Simulation summary

interstitial H near the interface of nitrided SiO2 on Si0.75Ge0.25(110) strained to Si (0.5 Å deep in the amorphous SiO2 measured from interface #1, number of bonds: 1 to N for charge +1 e, 1 to Si for charge -1 e) was studied in HSE06 (remark: one site in one model; one charge is only metastable; the H stays a proton, with its electrons on the stack's own atoms; this method missed its lab check), where its Fermi level position above the Si0.75Ge0.25 VBM where the stable charge state changes between +1 and 0 equals 1.40 eV, its (+1/0) charge transition level below the CBM of Si0.75Ge0.25 equals -0.50 eV, its trap energy E_T − E_V for the +1/0 transition, with respect to the a-SiO2 valence band equals 5.18 eV and its trap level (+1/0) below E_C of a-SiO2 equals 2.30 eV.
Within HSE06, In on Si's site near the interface of pseudomorphic Si0.75Ge0.25 on Si(001) (2.0 Å into the Si from interface 1, at a site bonded to 4 Si) (remark: one site in one model; one charge is only metastable; this method missed its lab check) is found to have a Fermi level position above the Si0.75Ge0.25 VBM where the stable charge state changes between 0 and -1 of -0.08 eV, a (0/-1) charge transition level below the CBM of Si0.75Ge0.25 of 0.99 eV, an energy of the 0/-1 charge transition level above the valence-band maximum of silicon of 0.18 eV and an energy from the 0/-1 defect level up to the conduction band minimum of silicon of 0.95 eV.